## MgSiO3 ilmenite, Ru(Mg) center, substituted fraction x = 1/14
DFT-HSE06 results
ΔE_sub: 5.4 eV

## Sr3Au2Ge2 in C2/m, (001) surface, 7.2 Å film
optPBE-vdW results
remark: doubtful: it includes the strain energy of another functional's geometry
surface formation energy: 0.8 J/m^2

## Ti2Fe in I4/mmm
rMS-RPBEl results
remark: doubtful: it includes the strain energy of another functional's geometry
heat of formation: -0.2 eV per atom

## ZrMnGe, (001) thin film, ~14 Å thick, indexed on the ordered crystal's axes, outermost Zr replaced by Ta
DFT-HSE06 results
DOS near EF (about ±0.2 eV): 0.349 states/eV per atom
spin polarisation in the vicinity of the Fermi level: -4.49 %
maximum spin magnetic moment on a single atom: 2.979 μ_B

## Sr2CaO3 in P-3m1
DFT-HSE06 results
calculated band gap: 4.9 eV

## MnRu4FeGa2 in P4/mmm, Zn substituting for Ga (site 1 of 2), 1 in 8
DFT-PBEsol results
ΔE_sub: 0.9 eV

## Sc2TeS in R3m, neutral S-on-Te antisite, 28-atom cell, from the pure elements
DFT-HSE06 results
remark: doubtful: it includes the strain energy of another functional's geometry
energy of formation: -0.7 eV

## Au2AgSn4 in R-3m, (10-11) surface, 11.6 Å film
DFT-r2SCAN results
DOS near EF (about ±0.2 eV): 0.401 states/eV per atom

## Al2AsSb in P3m1, neutral V(Sb) center (site 1 of 2), 32-atom cell, chemical potentials of the pure elements
rev-vdW-DF2 results
remark: doubtful: it includes the strain energy of another functional's geometry
energy of formation: 3.0 eV

## Cs2NaLi3As2 in Pm, K(Na) center, substituted fraction x = 1/4
r2SCAN+D3(BJ) results
remark: doubtful: it includes the strain energy of another functional's geometry
ΔE_sub: 0.4 eV

## La2Pt4AgGa3 in P-4m2
DFT-r2SCAN results
DOS near EF (about ±0.4 eV): 0.485 states/eV per atom

## Ca2Pt3ZnSi4 in P-4m2, neutral Si vacancy (site 3 of 3), 40-atom cell, from the pure elements
DFT-r2SCAN results
energy of formation: 1.6 eV

## rutile HfO2 in P42/mnm
DFT-PBEsol results
CBM effective mass: 0.72 m₀

## Ba5Pt2In in Fmmm, Ge(In) center, substituted fraction x = 1/4
DFT-r2SCAN results
ΔE_sub: -0.2 eV

## PdAuAg4 in C2/m, neutral V(Ag) center (next to 7 Ag, 2 Au and 3 Pd), 36-atom cell, chemical potentials of the pure elements
DFT-PBEsol results
energy of formation: 1.1 eV

## Fe4CoGe2 in R-3m, Al(Fe) center (next to 3 Co, 7 Fe and 4 Ge), substituted fraction x = 1/16
DFT-r2SCAN results
ΔE_sub: 0.0 eV

## MgZnGeSiAs4 in I-4
DFT-HSE06 results
CBM effective mass: 0.10 m₀

## In5GaN4As2 in P1, Ge(As) center (next to 1 Ga and 3 In), substituted fraction x = 1/4
PET-OMAD-S (machine-learned potential) results
ΔE_sub: 0.9 eV

## Mg4RhNi in I422, neutral Ni(Mg) center, simulation box of 24 atoms
HSEsol results
DOS near EF (about ±0.4 eV): 0.374 states/eV per atom

## Cs2PdH4 in P4_2/mnm, neutral V(H) center (site 2 of 2), 28-atom cell, chemical potentials of the pure elements
DFT-r2SCAN results
energy of formation: 1.2 eV

## MgCd3Te4(010) surface in Cm, 4.6 Å thick film
DFT-r2SCAN results
surface formation energy: 0.2 J/m^2

## RhPd2In6(0001) surface in P-3m1, 10.8 Å thick film
MS1 results
remark: doubtful: it includes the strain energy of another functional's geometry
surface formation energy: 0.8 J/m^2

## Fe8Zn in I4/mmm, neutral B(i) center, simulation box of 27 atoms
DFT-PBEsol results
DOS near EF (about ±0.4 eV): 0.934 states/eV per atom
spin polarisation in the vicinity of the Fermi level: 6.08 %
maximum spin magnetic moment on a single atom: 2.291 μ_B

## Ga2SnBi2 in I4/mmm
MACE-MPA-0 (machine-learned potential) results
heat of formation: 0.1 eV per atom

## AlB5P5As in Pm, neutral P vacancy (site 2 of 5), 24-atom cell
DFT-HSE06 results
calculated gap between the highest occupied and lowest unoccupied levels: 0.000 eV

## Al5PAsSb3 in Imm2
SOGGA results
remark: doubtful: it includes the strain energy of another functional's geometry
heat of formation: -0.1 eV per atom

## WRh3(311) surface in Pm-3m, 10.4 Å thick film
DFT-PBEsol results
surface formation energy: 3.1 J/m^2

## YAgS2 in P2/m, (100) surface, 19.4 Å film
DFT-PBEsol results
calculated direct gap Eg,dir: 1.925 eV

## MnCo2Al in P4/mmm, neutral V(Al) center, simulation box of 32 atoms
r2SCAN+rVV10 results
DOS near EF (about ±0.4 eV): 0.561 states/eV per atom
spin polarisation in the vicinity of the Fermi level: 2.60 %
net spin magnetic moment per cell: 43.49 μ_B
maximum spin magnetic moment on a single atom: 3.212 μ_B

## SnGe4 in Cm, neutral V(Ge) center (site 3 of 8), simulation box of 30 atoms
HSEsol results
remark: doubtful: a label or description may not fit the structure that was computed
DOS near EF (about ±0.4 eV): 0.182 states/eV per atom

## Nb4RhPt3 in P4/mmm, Zr(Nb) center (next to 4 Nb and 8 Pt), substituted fraction x = 1/16
DFT-HSE06 results
remark: doubtful
ΔE_sub: -0.3 eV

## Zn3Ga2Se6 in R3, neutral V(Ga) center (site 1 of 2), simulation box of 44 atoms
PBEsol+SOC results
remark: doubtful: the moment doesn't fit the electron count, so bands are partly filled on this k-mesh
net spin magnetic moment per cell: 2.216 μ_B
maximum spin magnetic moment on a single atom: 0.259 μ_B
maximum absolute site-resolved orbital moment m_orb: 0.015 μ_B